Simulation summary

According to r²SCAN+rVV10 with HSE06 band edges, interstitial titanium (Tiᵢ) in ordered GeSe₀.₇₅S₀.₂₅ (P1̄) (chemically ordered alloy) (remark: a lower state may be missing; less sure for a partly filled d or f shell; a charge may not be stable) has a (+4/+3) charge transition level above the VBM of 0.05 eV, a (+4/+3) charge transition level below the CBM of 1.40 eV, an acceptor ionization energy (0/-1) of 1.10 eV, a (0/-1) charge transition level below the CBM of 0.35 eV, a (-1/-2) charge transition level above the VBM of 1.33 eV and a (-1/-2) charge transition level below the CBM of 0.12 eV. At the r²SCAN molecular dynamics level, the recoil ejection of H from the surface of dimerized Si₀.₅Ge₀.₅(100) (2×1) precovered with one H per dimer atom and loaded with an additional 2.4 HCl per nm² (one trajectory with 3.322 eV imparted along the outward normal to H lying 1.84 Å below the uppermost atom and held to the surface by 1 H-Ge bond, 1.22 nm² surface cell at 0 K) shows an out-of-plane kinetic energy of the hydrogen atom at 2.26 fs of 2.29 eV, an out-of-plane kinetic energy of the hydrogen atom at 5.28 fs of 0.99 eV, an out-of-plane kinetic energy of the hydrogen atom at 9.81 fs of 0.45 eV, an out-of-plane kinetic energy of the hydrogen atom at 16.26 fs of 0.22 eV and an out-of-plane kinetic energy of the hydrogen atom at 24.59 fs of 0.14 eV. According to r²SCAN+rVV10, ferroelectric orthorhombic (Pca2_1) Hf₀.₅Zr₀.₅O₂(111) sandwiched between short-circuited Pt(111) electrodes (6 cation planes thick, ordered alloy, fcc Pt strained to fit the film, abrupt single-domain model, polarization counted from cubic fluorite, with 1 O removed for each outermost cation at its top interface, polarized away from the top interface) (remark: not checked against measurements) has an out-of-plane polarization change ΔPz from cubic fluorite to the film-center structure at zero field of 39.7 μC/cm2, a D-field in the middle of the film of 42.1 μC/cm2, an εzz at the film center (relative to bulk at the same in-plane lattice) of -0.2 % and an avg. out-of-plane polar cation–anion offset (bulk) of 0.17 Å. According to HSE06 hybrid DFT, a copper substitutional on gallium (Cu_Ga) in zinc-blende GaAs (F4̄3m) (net magnetization 2 μB (q = 0), 1 μB (q = -1)) (remark: such values missed their lab check) has a FWHM at 0 K of the luminescence from electron capture by a centre of charge 0 of 0.09 eV and a 0 K emission peak width (FWHM) for capture of a VBM hole by the -1 charge state of 0.08 eV. At the DD-PBE0 on HSE06 geometries level, the germanium-lithium pair (Ge_Ga–Li_Ga) in wurtzite GaN (P6₃mc) (charge +1, spin 1, about C1 symmetry, nucleus: Ga with 4 N at 1.92 to 1.96 Å, 1.94 Å from the atom with the most spin) (remark: the isotropic part lacks core polarization) shows a ⁶⁹Ga isotropic hyperfine coupling of -49.3 MHz and a dipolar hyperfine coupling T(⁶⁹Ga) (A∥ = A_iso + 2T) of 0.66 MHz. According to r²SCAN+rVV10, the band of the antisymmetric Si-C stretch of CH3 bonded to Si (mixed with the Al-O stretch of OH bonded to two Al; rock of CH3 bonded to Si; 2 modes per cell) at the reacting site before the step O-SiMe3* + ZnEt2 → O-ZnEt* + SiMe3Et (earlier: SiMe3(NMe2) binds at O-H and loses NMe2 as HNMe2) on hydroxylated α-Al2O3(0001), with 15.3 bridging OH per nm² (1.4 nm² cell) (remark: such values missed their lab check in r2SCAN+rVV10) has an intensity-weighted band centre (harmonic) of 666 1/cm. According to PBEsol on HSE06 geometries, F on O's site next to a vacancy of La in hexagonal La2O3 (P-3m1) (charge -3, spin 1/2, on the O site with 4 La at a mean 2.39 Å, about Cs symmetry, nucleus: La with 7 O at 2.33 to 2.70 Å, 3.87 Å from the atom with the most spin, mean of 2 alike) (remark: hardly checked against measurements for such a metal; the orbital term is left out, and may be large; the isotropic part lacks core polarization) has a ¹³⁹La isotropic hyperfine coupling constant of 17.4 MHz and a ¹³⁹La dipolar hyperfine term A_dip (A∥ = A_iso + 2A_dip) of -0.29 MHz. According to r2SCAN meta-GGA, a Ga vacancy with added H near the interface of Al2O3 on GaN(0001) (0.8 Å into the GaN from interface 1, the Ga face, (0001), of GaN against Al2O3) (remark: one site in one model; includes a wider rearrangement of the stack; not checked against measurements) has a H trapping energy relative to the H interstitial 5.1 Å into GaN (positive = bound), EF = EC of GaN of 3.71 eV. At the HSE06 hybrid DFT level, the carbon-sulfur pair (C_Si–S_C) in 4H-SiC (4H polytype, charge +1, spin 1/2, on the hexagonal site of C and the quasi-cubic site of Si, about Cs symmetry, nucleus: Si with 4 C at 1.87 to 1.90 Å, 2.63 Å from the atom with the most spin) shows a net spin within the atom's Voronoi cell of 0.029 electrons, an atomic s spin population ρs (PAW sphere) of 0.004 electrons, a p-projected spin magnetization within the atom's PAW sphere of 0.004 electrons and a d-orbital spin population in the atom's PAW sphere of 0.007 electrons. At the HSE06 (relaxed in HSE06) level, F on O's site in amorphous Ga-Zn oxide (Ga:Zn = 2:1) (at an O site originally bonded to Ga at 1.80 Å, Ga at 1.84 Å, Zn at 2.13 Å) (remark: a learned potential made the glass; not checked against measurements; one site in one model) shows a Fermi level, counted upwards from the conduction band minimum, at which the ion takes two electrons and parts into a neutral O vacancy and a distant ion (charge +1) of -0.11 eV. At the r²SCAN+rVV10 level, Sn 2-atom cluster on dimerized Si(100)-(2×1) carrying a single H on every dimer atom (lowest-energy structure found, unreacted with the surface) (remark: this method missed its lab check; rests on an intact structure that is metastable against reacting with the surface; the flat form isn't level) shows an Eb = (E_slab + n E_atom − E_cluster/slab)/n of 1.92 eV. According to PW6B95-D3(BJ)//ωB97X-D3(BJ), the gas-phase ligand-exchange reaction TaH(CH₃O)₄ + BH₃ → TaH₂(CH₃O)₃ + BH₂OCH₃ (remark: not checked against measurements) has an enthalpy change from reactants to products at 298 K of -10.8 kJ mol⁻¹. According to RPBE//r²SCAN+rVV10, the reaction H(surface) + HF(g) → F(surface) + H2(g) on diamond(100)-(2×1), with one H on each dimer atom, after replacing 7.9 H per nm² by F (1.01 nm² supercell) (remark: r2SCAN+rVV10 missed its lab check on metals) has a mean ΔE_rxn from zero up to this coverage of 0.92 eV and an incremental reaction energy, averaged from 4.0 per nm² up to this coverage of 0.99 eV. According to HSE06 (relaxed in HSE06) + transition-state theory with r²SCAN prefactors, amorphous indium gallium zinc oxide (In:Ga:Zn = 1:1:4 in atomic ratio) with interstitial hydrogen (model 4 (156 atoms/cell)) (remark: a learned potential made the glass; the activation energy is too high, to judge by measurements) has a log₁₀ Dq (cm² s⁻¹), q = +1, at 100 °C of -14.1, a log₁₀ Dq (cm² s⁻¹), q = +1, at 200 °C of -11.6 and a log₁₀ Dq (cm² s⁻¹), q = +1, at 300 °C of -9.9. According to r²SCAN on r²SCAN+rVV10 geometries, the reaction Ge-Se + CH3OH → Ge-OCH3 + H-Se of one molecule with one Ge-Se bond in amorphous phase of GeSe (at one Ge–Se bond taken as typical, 2.42 Å long and at 93° to the leaving atom's other bond, attacked Ge coordinated to 3 Se and 1 Ge, leaving Se to 2 Ge) (remark: the same calculation in r2SCAN+rVV10 missed its lab check on reaction energies; a learned potential made the glass; other bonds change too) has a reaction energy relative to the gas-phase molecule and the pristine glass (negative = exothermic) of 2.13 eV. According to HSE06 on r²SCAN geometries, a Ga atom (bonded to 4 O at 1.83 to 1.86 Å) in amorphous In-Ga-O with In:Ga = 1:5 (quenched structure 7, no defects) (remark: such values missed their lab check; a learned potential made the glass) has a C_Q(⁷¹Ga) of 17.1 MHz. According to r2SCAN meta-GGA, an interstitial Y in organosilicate glass (SiCOH) with CH₂ making up a quarter of the inter-silicon bridges (charge +2 e, most stable site in each amorphous cell, cell-averaged) (remark: the glass is a bond-switching model) has an atoms-in-molecules (AIM) charge on Y of 1.75 e and a total spin moment of the cell of 1 μB. According to HISS, interstitial oxygen (Oᵢ) in 2H-AlN (net magnetization 0 μB (q = 0), 1 μB (q = -1)) (remark: one charge is never the lowest (negative U); such values missed their lab check) has a vertical excitation energy from the defect level to the CBM, initial charge state -1 of 5.26 eV and an Eem^vert (h⁺ capture, initial q = -1) of 1.36 eV. At the r²SCAN ΔSCF on r²SCAN+rVV10 geometries level, a surface C atom (bonded to 3 H, and to C of the adsorbate; 1.0 Å above the adsorbate-free surface's top heavy atom) beside reacted EtCOOH (turned into C4H9O2 (with CH3 from the slab, on Si)) on amorphous SiO2 with 2.1 OSiMe3 and 2.1 OH per nm² (coverage 0.69 per nm²) (remark: its lab check passed, but had no case like this; one small patch, and a learned potential made the glass; the surface is metastable, as it has a lower form; other products may be lower) shows an EB(C 1s) (adsorbate-free surface E_vac = 0, calibrated to one experimental line) of 289.68 eV. According to r²SCAN+rVV10, an N atom (in C12H33HfN4, which has no bond to the surface; bonded to H, 2 C and Hf) of reacted Hf(NEtMe)4 (turned into C12H33HfN4 (with H from the slab, with no bond to the surface)) on Ru(0001), with a full layer of H in fcc hollows (coverage 0.63 per nm²) (remark: other products may be lower) has a bonded N–H distance of 1.04 Å, a distance from N to its nearest bonded C neighbour of 1.49 Å, a largest bonded N–C distance of 1.50 Å, a bonded N–Hf distance of 2.34 Å and a vertical position with respect to the top non-H surface atom prior to adsorption of 3.5 Å. According to r2SCAN meta-GGA, Ru at the coincidence interface of Mo(110) with Ru(0001) (one solute atom per 1.05 nm², matched at 15:16 surface cells, rotated by 24.7°, Ru strained by 3% and 0.9%) (remark: this method missed its lab check; an idealized interface, with no sites tried inside the Ru) has a Rice-Wang ΔW_sep per solute, solute retained on the cleaved Ru surface (< 0 embrittling) of 1.04 eV and a solute-induced change in work of separation, with the solute on the Ru side after fracture of 0.16 J m-2. At the r2SCAN meta-GGA level, migration of the silver interstitial in Nb (Im3̄m) (remark: not checked against measurements) shows a dissolution energy of Ag at the rate-limiting saddle point (reference: bulk silver) of 4.29 eV. At the r2SCAN meta-GGA level, a Zn atom (bonded to 4 O; to 5 O without the defect; 3.56 Å from the defect) at an O vacancy holding one H (charge -1; as H on metal; the missing O was bonded to 3 Ga; nearest metals Ga at 1.8 Å, Ga at 1.8 Å, Ga at 1.9 Å, Zn at 3.6 Å and Ga at 3.6 Å) in amorphous Ga-Zn-O with Ga:Zn = 5:1 (remark: not checked against measurements; a learned potential made the glass; metals trap two of the electrons; without the cell's charged background, about 0.2 eV higher per unit of positive charge; with the core hole its sign may differ) shows an initial-state contribution to the Zn 1s binding energy shift from the average over Zn atoms in the defect-free film of 0.09 eV and an initial-state chemical shift of the Zn 1s XPS binding energy from the same atom's defect-free value of -0.09 eV. According to DFT (PBEsol), bismuth replacing gold at the 60-degree (1/2)⟨110⟩ dislocation in Au (Fm3̄m) (b = 1/2⟨110⟩, line direction ⟨110⟩, slip plane (111), defect spacing of 8.7 Å along the line) has a Bi nearest-neighbour distance in bulk of 2.93 Å and a net charge on the bismuth atom from Löwdin population analysis, in the bulk of -0.36 e.